First-principles data

| Crystal | Space group | Theory | Remark | Formation energy [eV per atom] |
|---|---|---|---|---|
| SrCa2NSb | P4/mmm | WC | - | -1.09 |
| VMoN2 | P-3m1 | DFT-PBEsol | doubtful: two programs disagree under PBEsol | -0.95 |
| ordered AlP0.25As0.5Sb0.25 | No. 82 | DFT-PBEsol | - | -0.37 |
| Ba2SrMnReO8 | No. 160 | DFT (r2SCAN) | - | -2.42 |
| ordered InAs0.75P0.25 | No. 221 | DFT-PBEsol | - | -0.05 |
| BaPt2In | R-3m | PET-OMat-S (machine-learned potential) | - | -0.67 |
| Ta4ZnC2S | No. 187 | r²SCAN+SOC | - | -0.64 |
| Zr2V2CN3 | No. 6 | hybrid DFT (HSE06) | doubtful: it includes the strain energy of another functional's geometry | -1.24 |